Relaxed structures from a DFT study of Al(dmap)Cl adsorbed on Al/Cu-terminated η2-CuAl(001) (axes b < c < a)

They can include metastable forms and reference structures, such as a clean host or a free molecule. Learned potentials proposed many of the starting structures, and made any amorphous part.

A slab (Al61C5ClCu55H12NO), relaxed in rev-vdW-DF2 with the first 80 atoms held:
136
Lattice="11.861 0 0 -5.7262 10.3872 0 0 0 30" pbc="T T F"
Al 3.222 1.439 6
Cu 5.719 1.651 6.026
Al -0.295 3.516 6
Cu 2.202 3.728 6.026
Al 8.048 5.594 6
Cu -1.315 5.806 6.026
Al 4.531 7.671 6
Cu 7.028 7.883 6.026
Al 1.013 9.749 6
Cu 3.511 9.961 6.026
Al 8.217 1.863 6.053
Al 4.699 3.94 6.053
Al 1.182 6.018 6.053
Al -2.335 8.095 6.053
Al 6.008 10.173 6.053
Cu 1.074 1.818 7.314
Cu 9.417 3.895 7.314
Cu 5.9 5.973 7.314
Cu 2.382 8.05 7.314
Cu -1.135 10.128 7.314
Cu 10.333 1.429 7.399
Cu 6.815 3.507 7.399
Cu 3.298 5.584 7.399
Cu -0.219 7.662 7.399
Cu -3.737 9.739 7.399
Al 5.745 1.694 8.638
Al 2.228 3.772 8.638
Al -1.29 5.849 8.638
Al 7.054 7.926 8.638
Al 3.536 10.004 8.638
Al 2.954 0.985 8.86
Al -0.563 3.063 8.86
Al 7.78 5.14 8.86
Al 4.263 7.217 8.86
Al 0.745 9.295 8.86
Al 0.163 0.276 9.083
Al 8.507 2.353 9.083
Al 4.989 4.431 9.083
Al 1.472 6.508 9.083
Al -2.046 8.586 9.083
Cu 7.436 0.541 10.321
Cu 3.919 2.618 10.321
Cu 0.401 4.696 10.321
Cu -3.116 6.773 10.321
Cu 5.227 8.851 10.321
Cu 4.834 0.152 10.406
Cu 1.317 2.229 10.406
Cu -2.201 4.307 10.406
Cu 6.143 6.384 10.406
Cu 2.625 8.462 10.406
Al 9.552 0.107 11.668
Cu 0.189 0.319 11.694
Al 2.686 0.531 11.72
Al 6.035 2.185 11.668
Cu 8.532 2.397 11.694
Al -0.832 2.608 11.72
Al 2.517 4.262 11.668
Cu 5.015 4.474 11.694
Al 7.512 4.686 11.72
Al -1 6.34 11.668
Cu 1.497 6.551 11.694
Al 3.995 6.763 11.72
Al -4.518 8.417 11.668
Cu -2.02 8.629 11.694
Al 0.477 8.841 11.72
Cu 7.404 0.486 12.982
Cu 3.886 2.564 12.982
Cu 0.369 4.641 12.982
Cu -3.148 6.718 12.982
Cu 5.195 8.796 12.982
Cu 4.802 0.097 13.067
Cu 1.284 2.175 13.067
Cu -2.233 4.252 13.067
Cu 6.111 6.33 13.067
Cu 2.593 8.407 13.067
Al 0.214 0.362 14.305
Al 8.557 2.44 14.305
Al 5.04 4.517 14.305
Al 1.523 6.595 14.305
Al -1.995 8.672 14.305
Al 5.776 1.766 14.533
Al -1.256 5.913 14.536
Al 7.104 7.991 14.535
Al 3.565 10.081 14.527
Al 2.266 3.818 14.564
Al -0.558 3.116 14.742
Al 7.806 5.19 14.728
Al 3 1.021 14.753
Al 4.29 7.285 14.829
Al 0.783 9.353 14.75
Cu 10.26 1.285 16.071
Cu 6.745 3.373 16.052
Cu 0.681 5.124 16.15
Cu 3.262 5.413 16.1
Cu -0.302 7.537 16.059
Cu -3.83 9.608 16.089
Cu 7.694 0.999 16.171
Cu 4.168 3.075 16.2
Cu -2.837 7.236 16.192
Cu 5.475 9.274 16.194
Al 1.92 7.305 17.015
Al 0.608 1.039 17.126
Al 8.943 3.083 17.106
Al -1.606 9.338 17.105
Cu -0.469 3.228 17.238
Cu 7.926 5.309 17.215
Cu 3.046 1.165 17.255
Al 5.516 1.348 17.332
Al 5.498 5.086 17.27
Al -1.477 5.472 17.321
Al 6.82 7.513 17.313
Cu 0.843 9.49 17.257
Cu 4.342 7.375 17.423
Al 3.316 9.67 17.351
Al 2.012 3.445 17.494
Al 3.415 5.82 19
O 2.305 4.336 19.142
Cl 5.255 4.681 19.804
H 0.648 6.584 19.895
H 1.232 1.994 20.135
H 1.574 8.093 20.078
H 0.553 4.359 20.233
C 1.619 4.107 20.396
C 1.321 7.14 20.564
C 1.742 2.661 20.843
N 2.564 6.363 20.807
H 2.801 2.368 20.897
H 3.744 8.081 21.117
C 2.252 5.048 21.427
H 0.808 7.331 21.522
C 3.486 7.156 21.652
H 1.278 2.533 21.833
H 3.204 4.617 21.772
H 4.403 6.58 21.829
H 1.584 5.18 22.297
H 3.006 7.405 22.612

A slab (Al61C5ClCu55H12NO), relaxed in rev-vdW-DF2 with the first 80 atoms held:
136
Lattice="11.861 0 0 -5.7262 10.3872 0 0 0 30" pbc="T T F"
Al 3.222 1.439 6
Cu 5.719 1.651 6.026
Al -0.295 3.516 6
Cu 2.202 3.728 6.026
Al 8.048 5.594 6
Cu -1.315 5.806 6.026
Al 4.531 7.671 6
Cu 7.028 7.883 6.026
Al 1.013 9.749 6
Cu 3.511 9.961 6.026
Al 8.217 1.863 6.053
Al 4.699 3.94 6.053
Al 1.182 6.018 6.053
Al -2.335 8.095 6.053
Al 6.008 10.173 6.053
Cu 1.074 1.818 7.314
Cu 9.417 3.895 7.314
Cu 5.9 5.973 7.314
Cu 2.382 8.05 7.314
Cu -1.135 10.128 7.314
Cu 10.333 1.429 7.399
Cu 6.815 3.507 7.399
Cu 3.298 5.584 7.399
Cu -0.219 7.662 7.399
Cu -3.737 9.739 7.399
Al 5.745 1.694 8.638
Al 2.228 3.772 8.638
Al -1.29 5.849 8.638
Al 7.054 7.926 8.638
Al 3.536 10.004 8.638
Al 2.954 0.985 8.86
Al -0.563 3.063 8.86
Al 7.78 5.14 8.86
Al 4.263 7.217 8.86
Al 0.745 9.295 8.86
Al 0.163 0.276 9.083
Al 8.507 2.353 9.083
Al 4.989 4.431 9.083
Al 1.472 6.508 9.083
Al -2.046 8.586 9.083
Cu 7.436 0.541 10.321
Cu 3.919 2.618 10.321
Cu 0.401 4.696 10.321
Cu -3.116 6.773 10.321
Cu 5.227 8.851 10.321
Cu 4.834 0.152 10.406
Cu 1.317 2.229 10.406
Cu -2.201 4.307 10.406
Cu 6.143 6.384 10.406
Cu 2.625 8.462 10.406
Al 9.552 0.107 11.668
Cu 0.189 0.319 11.694
Al 2.686 0.531 11.72
Al 6.035 2.185 11.668
Cu 8.532 2.397 11.694
Al -0.832 2.608 11.72
Al 2.517 4.262 11.668
Cu 5.015 4.474 11.694
Al 7.512 4.686 11.72
Al -1 6.34 11.668
Cu 1.497 6.551 11.694
Al 3.995 6.763 11.72
Al -4.518 8.417 11.668
Cu -2.02 8.629 11.694
Al 0.477 8.841 11.72
Cu 7.404 0.486 12.982
Cu 3.886 2.564 12.982
Cu 0.369 4.641 12.982
Cu -3.148 6.718 12.982
Cu 5.195 8.796 12.982
Cu 4.802 0.097 13.067
Cu 1.284 2.175 13.067
Cu -2.233 4.252 13.067
Cu 6.111 6.33 13.067
Cu 2.593 8.407 13.067
Al 0.214 0.362 14.305
Al 8.557 2.44 14.305
Al 5.04 4.517 14.305
Al 1.523 6.595 14.305
Al -1.995 8.672 14.305
Al 5.778 1.751 14.527
Al 2.269 3.843 14.53
Al 7.09 7.995 14.529
Al 3.572 10.063 14.523
Al -1.257 5.906 14.579
Al -0.516 3.077 14.729
Al 7.769 5.189 14.731
Al 4.289 7.253 14.744
Al 0.762 9.324 14.72
Al 2.976 1.031 14.752
Cu 10.247 1.272 16.061
Cu 6.716 3.359 16.058
Cu 0.64 5.115 16.122
Cu 3.174 5.468 16.102
Cu -2.872 7.191 16.122
Cu -0.282 7.522 16.118
Cu -3.793 9.582 16.087
Cu 7.692 0.981 16.158
Cu 4.161 3.049 16.151
Cu 5.49 9.275 16.157
Al 0.589 0.97 17.115
Al 8.916 3.056 17.128
Al 5.382 5.139 17.109
Cu -0.472 3.181 17.217
Cu 7.822 5.28 17.227
Cu 4.354 7.368 17.24
Cu 0.834 9.453 17.19
Cu 3.042 1.133 17.257
Al 5.494 1.278 17.277
Al 1.99 3.393 17.305
Al 6.841 7.538 17.317
Al -1.652 9.248 17.306
Al 3.28 9.571 17.252
Al -1.576 5.421 17.396
Al 1.867 7.156 17.419
Al -0.564 6.734 19.23
O 1.28 6.89 19.232
H 3.938 7.22 19.87
Cl -1.544 8.656 19.889
H 0.502 4.11 20.081
H 2.339 5.346 20.119
C 2.009 6.373 20.372
H -1.202 3.987 20.538
C 3.217 7.229 20.701
C -0.221 4.349 20.872
H 2.914 8.271 20.883
N -0.295 5.817 21.093
C 1.018 6.355 21.535
H 3.723 6.837 21.598
H -2.318 5.774 21.686
H 0.069 3.844 21.81
H 0.85 7.391 21.87
C -1.351 6.104 22.088
H -1.398 7.183 22.278
H 1.414 5.768 22.384
H -1.145 5.567 23.03

A slab (Al61C5ClCu55H12NO), relaxed in rev-vdW-DF2 with the first 80 atoms held:
136
Lattice="11.861 0 0 -5.7262 10.3872 0 0 0 30" pbc="T T F"
Al 3.222 1.439 6
Cu 5.719 1.651 6.026
Al -0.295 3.516 6
Cu 2.202 3.728 6.026
Al 8.048 5.594 6
Cu -1.315 5.806 6.026
Al 4.531 7.671 6
Cu 7.028 7.883 6.026
Al 1.013 9.749 6
Cu 3.511 9.961 6.026
Al 8.217 1.863 6.053
Al 4.699 3.94 6.053
Al 1.182 6.018 6.053
Al -2.335 8.095 6.053
Al 6.008 10.173 6.053
Cu 1.074 1.818 7.314
Cu 9.417 3.895 7.314
Cu 5.9 5.973 7.314
Cu 2.382 8.05 7.314
Cu -1.135 10.128 7.314
Cu 10.333 1.429 7.399
Cu 6.815 3.507 7.399
Cu 3.298 5.584 7.399
Cu -0.219 7.662 7.399
Cu -3.737 9.739 7.399
Al 5.745 1.694 8.638
Al 2.228 3.772 8.638
Al -1.29 5.849 8.638
Al 7.054 7.926 8.638
Al 3.536 10.004 8.638
Al 2.954 0.985 8.86
Al -0.563 3.063 8.86
Al 7.78 5.14 8.86
Al 4.263 7.217 8.86
Al 0.745 9.295 8.86
Al 0.163 0.276 9.083
Al 8.507 2.353 9.083
Al 4.989 4.431 9.083
Al 1.472 6.508 9.083
Al -2.046 8.586 9.083
Cu 7.436 0.541 10.321
Cu 3.919 2.618 10.321
Cu 0.401 4.696 10.321
Cu -3.116 6.773 10.321
Cu 5.227 8.851 10.321
Cu 4.834 0.152 10.406
Cu 1.317 2.229 10.406
Cu -2.201 4.307 10.406
Cu 6.143 6.384 10.406
Cu 2.625 8.462 10.406
Al 9.552 0.107 11.668
Cu 0.189 0.319 11.694
Al 2.686 0.531 11.72
Al 6.035 2.185 11.668
Cu 8.532 2.397 11.694
Al -0.832 2.608 11.72
Al 2.517 4.262 11.668
Cu 5.015 4.474 11.694
Al 7.512 4.686 11.72
Al -1 6.34 11.668
Cu 1.497 6.551 11.694
Al 3.995 6.763 11.72
Al -4.518 8.417 11.668
Cu -2.02 8.629 11.694
Al 0.477 8.841 11.72
Cu 7.404 0.486 12.982
Cu 3.886 2.564 12.982
Cu 0.369 4.641 12.982
Cu -3.148 6.718 12.982
Cu 5.195 8.796 12.982
Cu 4.802 0.097 13.067
Cu 1.284 2.175 13.067
Cu -2.233 4.252 13.067
Cu 6.111 6.33 13.067
Cu 2.593 8.407 13.067
Al 0.214 0.362 14.305
Al 8.557 2.44 14.305
Al 5.04 4.517 14.305
Al 1.523 6.595 14.305
Al -1.995 8.672 14.305
Al 5.781 1.758 14.529
Al 2.263 3.846 14.544
Al 7.096 7.998 14.519
Al 3.572 10.068 14.533
Al -1.258 5.864 14.614
Al 2.998 1.02 14.742
Al -0.533 3.095 14.725
Al 7.772 5.205 14.743
Al 0.774 9.339 14.735
Al 4.294 7.267 14.751
Cu 10.246 1.292 16.068
Cu 6.719 3.378 16.055
Cu 3.194 5.47 16.089
Cu -0.277 7.524 16.066
Cu -3.817 9.599 16.063
Cu 7.696 1.002 16.176
Cu 4.167 3.058 16.163
Cu 0.691 5.156 16.238
Cu -2.862 7.209 16.166
Cu 5.49 9.303 16.171
Al 0.605 1.024 17.114
Al 8.935 3.122 17.083
Al 5.387 5.155 17.121
Al -1.618 9.284 17.123
Cu 3.056 1.117 17.246
Cu -0.477 3.232 17.203
Cu 4.356 7.389 17.247
Cu 0.832 9.479 17.216
Al 5.507 1.319 17.301
Cu 7.829 5.304 17.259
Al 1.876 7.224 17.327
Al 6.824 7.553 17.304
Al 3.292 9.607 17.283
Al 2.078 3.373 17.417
Al -1.598 5.557 17.518
Al 0.347 4.978 19.061
O 1.929 3.992 19.186
Cl 1.367 6.921 19.756
H 4.338 3.019 19.964
H -0.241 2.229 20.137
H 2.023 2.246 20.288
H 10.107 3.117 20.407
C 2.253 3.322 20.419
C 3.726 3.492 20.745
C -0.761 2.907 20.827
H 3.982 4.561 20.797
N -0.012 4.182 20.959
H -1.744 5.315 21.361
C 1.356 3.942 21.497
H 3.967 3.014 21.707
H -0.865 2.429 21.817
H 1.767 4.921 21.785
C -0.773 5.106 21.831
H -0.221 6.048 21.937
H 1.311 3.298 22.393
H -0.934 4.653 22.823

A slab (Al61C5ClCu55H12NO), relaxed in rev-vdW-DF2 with the first 80 atoms held:
136
Lattice="11.861 0 0 -5.7262 10.3872 0 0 0 30" pbc="T T F"
Al 3.222 1.439 6
Cu 5.719 1.651 6.026
Al -0.295 3.516 6
Cu 2.202 3.728 6.026
Al 8.048 5.594 6
Cu -1.315 5.806 6.026
Al 4.531 7.671 6
Cu 7.028 7.883 6.026
Al 1.013 9.749 6
Cu 3.511 9.961 6.026
Al 8.217 1.863 6.053
Al 4.699 3.94 6.053
Al 1.182 6.018 6.053
Al -2.335 8.095 6.053
Al 6.008 10.173 6.053
Cu 1.074 1.818 7.314
Cu 9.417 3.895 7.314
Cu 5.9 5.973 7.314
Cu 2.382 8.05 7.314
Cu -1.135 10.128 7.314
Cu 10.333 1.429 7.399
Cu 6.815 3.507 7.399
Cu 3.298 5.584 7.399
Cu -0.219 7.662 7.399
Cu -3.737 9.739 7.399
Al 5.745 1.694 8.638
Al 2.228 3.772 8.638
Al -1.29 5.849 8.638
Al 7.054 7.926 8.638
Al 3.536 10.004 8.638
Al 2.954 0.985 8.86
Al -0.563 3.063 8.86
Al 7.78 5.14 8.86
Al 4.263 7.217 8.86
Al 0.745 9.295 8.86
Al 0.163 0.276 9.083
Al 8.507 2.353 9.083
Al 4.989 4.431 9.083
Al 1.472 6.508 9.083
Al -2.046 8.586 9.083
Cu 7.436 0.541 10.321
Cu 3.919 2.618 10.321
Cu 0.401 4.696 10.321
Cu -3.116 6.773 10.321
Cu 5.227 8.851 10.321
Cu 4.834 0.152 10.406
Cu 1.317 2.229 10.406
Cu -2.201 4.307 10.406
Cu 6.143 6.384 10.406
Cu 2.625 8.462 10.406
Al 9.552 0.107 11.668
Cu 0.189 0.319 11.694
Al 2.686 0.531 11.72
Al 6.035 2.185 11.668
Cu 8.532 2.397 11.694
Al -0.832 2.608 11.72
Al 2.517 4.262 11.668
Cu 5.015 4.474 11.694
Al 7.512 4.686 11.72
Al -1 6.34 11.668
Cu 1.497 6.551 11.694
Al 3.995 6.763 11.72
Al -4.518 8.417 11.668
Cu -2.02 8.629 11.694
Al 0.477 8.841 11.72
Cu 7.404 0.486 12.982
Cu 3.886 2.564 12.982
Cu 0.369 4.641 12.982
Cu -3.148 6.718 12.982
Cu 5.195 8.796 12.982
Cu 4.802 0.097 13.067
Cu 1.284 2.175 13.067
Cu -2.233 4.252 13.067
Cu 6.111 6.33 13.067
Cu 2.593 8.407 13.067
Al 0.214 0.362 14.305
Al 8.557 2.44 14.305
Al 5.04 4.517 14.305
Al 1.523 6.595 14.305
Al -1.995 8.672 14.305
Al 5.778 1.751 14.527
Al 2.27 3.843 14.529
Al 7.091 7.995 14.529
Al 3.573 10.064 14.523
Al -1.257 5.905 14.579
Al -0.515 3.077 14.729
Al 7.769 5.189 14.731
Al 4.289 7.253 14.743
Al 0.762 9.324 14.72
Al 2.976 1.031 14.752
Cu 10.247 1.272 16.061
Cu 6.717 3.36 16.058
Cu 0.64 5.114 16.122
Cu 3.175 5.468 16.101
Cu -2.87 7.191 16.124
Cu -0.281 7.522 16.117
Cu -3.792 9.582 16.087
Cu 7.692 0.982 16.158
Cu 4.162 3.048 16.151
Cu 5.491 9.275 16.157
Al 0.59 0.97 17.115
Al 8.918 3.057 17.127
Al 5.383 5.139 17.109
Cu -0.471 3.181 17.217
Cu 7.824 5.28 17.227
Cu 4.356 7.368 17.239
Cu 0.835 9.453 17.19
Cu 3.043 1.132 17.258
Al 5.495 1.278 17.278
Al 1.991 3.393 17.305
Al 6.842 7.538 17.317
Al -1.651 9.248 17.305
Al 3.281 9.571 17.251
Al -1.574 5.422 17.4
Al 1.869 7.157 17.417
Al -0.556 6.732 19.234
O 1.288 6.891 19.23
H 3.946 7.246 19.864
Cl -1.535 8.651 19.896
H 0.534 4.117 20.08
H 2.362 5.36 20.121
C 2.023 6.386 20.37
H -1.169 3.978 20.541
C 3.225 7.253 20.696
C -0.19 4.348 20.873
H 2.913 8.294 20.873
N -0.275 5.816 21.096
C 1.034 6.363 21.535
H 3.733 6.869 21.594
H -2.297 5.755 21.693
H 0.106 3.844 21.81
H 0.859 7.398 21.868
C -1.332 6.093 22.094
H -1.387 7.171 22.283
H 1.435 5.781 22.385
H -1.119 5.557 23.034

A slab (Al61C5ClCu55H12NO), relaxed in rev-vdW-DF2 with the first 80 atoms held:
136
Lattice="11.861 0 0 -5.7262 10.3872 0 0 0 30" pbc="T T F"
Al 3.222 1.439 6
Cu 5.719 1.651 6.026
Al -0.295 3.516 6
Cu 2.202 3.728 6.026
Al 8.048 5.594 6
Cu -1.315 5.806 6.026
Al 4.531 7.671 6
Cu 7.028 7.883 6.026
Al 1.013 9.749 6
Cu 3.511 9.961 6.026
Al 8.217 1.863 6.053
Al 4.699 3.94 6.053
Al 1.182 6.018 6.053
Al -2.335 8.095 6.053
Al 6.008 10.173 6.053
Cu 1.074 1.818 7.314
Cu 9.417 3.895 7.314
Cu 5.9 5.973 7.314
Cu 2.382 8.05 7.314
Cu -1.135 10.128 7.314
Cu 10.333 1.429 7.399
Cu 6.815 3.507 7.399
Cu 3.298 5.584 7.399
Cu -0.219 7.662 7.399
Cu -3.737 9.739 7.399
Al 5.745 1.694 8.638
Al 2.228 3.772 8.638
Al -1.29 5.849 8.638
Al 7.054 7.926 8.638
Al 3.536 10.004 8.638
Al 2.954 0.985 8.86
Al -0.563 3.063 8.86
Al 7.78 5.14 8.86
Al 4.263 7.217 8.86
Al 0.745 9.295 8.86
Al 0.163 0.276 9.083
Al 8.507 2.353 9.083
Al 4.989 4.431 9.083
Al 1.472 6.508 9.083
Al -2.046 8.586 9.083
Cu 7.436 0.541 10.321
Cu 3.919 2.618 10.321
Cu 0.401 4.696 10.321
Cu -3.116 6.773 10.321
Cu 5.227 8.851 10.321
Cu 4.834 0.152 10.406
Cu 1.317 2.229 10.406
Cu -2.201 4.307 10.406
Cu 6.143 6.384 10.406
Cu 2.625 8.462 10.406
Al 9.552 0.107 11.668
Cu 0.189 0.319 11.694
Al 2.686 0.531 11.72
Al 6.035 2.185 11.668
Cu 8.532 2.397 11.694
Al -0.832 2.608 11.72
Al 2.517 4.262 11.668
Cu 5.015 4.474 11.694
Al 7.512 4.686 11.72
Al -1 6.34 11.668
Cu 1.497 6.551 11.694
Al 3.995 6.763 11.72
Al -4.518 8.417 11.668
Cu -2.02 8.629 11.694
Al 0.477 8.841 11.72
Cu 7.404 0.486 12.982
Cu 3.886 2.564 12.982
Cu 0.369 4.641 12.982
Cu -3.148 6.718 12.982
Cu 5.195 8.796 12.982
Cu 4.802 0.097 13.067
Cu 1.284 2.175 13.067
Cu -2.233 4.252 13.067
Cu 6.111 6.33 13.067
Cu 2.593 8.407 13.067
Al 0.214 0.362 14.305
Al 8.557 2.44 14.305
Al 5.04 4.517 14.305
Al 1.523 6.595 14.305
Al -1.995 8.672 14.305
Al 5.811 1.774 14.5
Al 2.248 3.84 14.538
Al -1.253 5.918 14.533
Al 7.093 7.992 14.538
Al 3.58 10.068 14.535
Al -0.557 3.122 14.741
Al 3.015 1.03 14.792
Al 7.806 5.193 14.764
Al 4.299 7.273 14.767
Al 0.776 9.357 14.76
Cu 10.254 1.293 16.072
Cu 4.151 3.055 16.145
Cu 6.724 3.364 16.087
Cu 3.22 5.442 16.072
Cu -0.304 7.533 16.063
Cu -3.806 9.601 16.057
Cu 7.7 0.983 16.182
Cu 0.668 5.15 16.188
Cu -2.854 7.21 16.191
Cu 5.502 9.307 16.209
Al 0.641 1.068 17.056
Al 8.939 3.078 17.121
Al 5.41 5.146 17.138
Al 1.911 7.257 17.076
Cu -0.462 3.234 17.24
Al -1.623 9.285 17.167
Cu 3.064 1.114 17.329
Al 5.522 1.308 17.291
Cu 7.873 5.295 17.272
Al -1.51 5.462 17.318
Cu 4.363 7.381 17.274
Al 6.832 7.54 17.321
Cu 0.834 9.461 17.271
Al 3.311 9.629 17.321
Al 2.015 3.494 17.449
O 2.486 3.636 19.287
Al 3.331 1.98 19.475
H 1.611 6.171 19.828
H 0.317 1.784 19.875
H 0.576 3.954 20.016
H 0.894 0.161 20.331
C 1.622 4.079 20.36
Cl 5.212 2.347 20.543
C 0.749 1.188 20.692
C 1.877 5.537 20.687
H 2.939 5.7 20.921
N 2.06 1.75 21.109
H 0.052 1.187 21.548
H 1.262 5.856 21.543
C 1.909 3.166 21.556
H -2.961 10.28 21.823
H 2.864 3.46 22.018
C 2.617 0.914 22.199
H 1.106 3.244 22.311
H 3.585 1.322 22.513
H 1.92 0.888 23.052
